Simulation summary

crystal, space group, case, method, remark, result, measured
ordered In0.5Ga0.5S0.25Se0.75, "P3m1, trigonal", "at a (0001) biaxial strain of +1%, indices referred to the ordered structure's axes", HSE06@PBE, -, calculated widest gap near the Fermi level 0.718 eV; calculated gap between filled and empty levels 0.718 eV, -
NbWReS6, "Cm, monoclinic", "2D sheet, 2 monolayers", MACE-MPA-0+D3(BJ) (machine-learned potential), -, cleavage energy 0.57 J/m², -
SbOBr3, "C2/m, monoclinic", "neutral Sb interstitial (Sb_i), 30-atom host supercell", LDA, "doubtful: the average over energy may be far from the value at the Fermi level itself, and can even change the other way", density of states within about 0.4 eV of the Fermi level 0.326 states/eV per atom, -
RuPdGe2, "P2_1, monoclinic", "(100) surface plane, slab thickness = 4.9 Å", PET-OMat-S (machine-learned potential), -, surface energy 0.92 J/m², -
ordered MgSn0.5Si0.5N2, "I-4, tetragonal", "substitutional In impurity at the Si site (In_Si), +3% biaxial strain in the (001) plane, 1/4 doping", PBEsol, -, substitution energy 5.50 eV, -
HgGeNAs, "P3m1, trigonal", -, PBE, -, formation energy 0.42 eV per atom, -
ordered Al0.75Ga0.25Te0.5Se0.5, "C2, monoclinic", -, PBEsol, -, formation energy -0.23 eV per atom, -
ordered Rb0.5Li0.5F, "C2/c, monoclinic", "(001) surface plane, slab thickness = 7.7 Å", PBEsol, -, surface energy 0.40 J/m², -
CsGaS2-mC16, "C2/c, monoclinic", "(001) surface plane, slab thickness = 16.6 Å", HSE06@PBE, -, electron affinity 2.31 eV, -
ThOS, P4/nmm, -, r2SCAN, -, lattice constant a 3.977 Å; lattice constant c 6.772 Å, "a = 3.963, c = 6.746 Å (PbFCl type)"
Al6InGeP6As2, "P1, triclinic", dopants far apart, optB88-vdW, doubtful: it includes the strain energy of another functional's geometry, interaction energy of the pair (negative for attraction) -0.064 eV, -
MnBi, "P6_3/mmc, hexagonal", "(10-10) surface plane, slab thickness = 14.9 Å", rev-vdW-DF2, -, magnetic moment 1.76 μB per atom, -